Calculated properties

* MgO in the rock-salt structure with Ca occupying 1 of the 16 Mg sites in the cell, stress-free: HSE06 on r²SCAN+rVV10 geometries (remark: not checked against measurements) energy relative to 0.937 rock-salt MgO + 0.063 rock-salt CaO 62.3 meV per formula unit